First-principles data

formula	space group	functional	largest lasting magnetic moment of any d shell in the paramagnetic regime [μB]	maximum equal-time d-shell moment [μB]	quasi-particle mass in units of the bare band mass
ordered TiIn<sub>0.8</sub>Al<sub>0.2</sub>	#123	PBEsol+DMFT	0.463	1.696	1.419